Calculated properties

* molybdenum tungsten telluride MoW3Te8 (P-6m2): GLLB-SC calculated band-gap energy 1.44 eV